Calculated properties

Li2LaTa2O7 (space group I4/mmm)
functional: r2SCAN
calculated band gap with spin-orbit coupling: 0.00 eV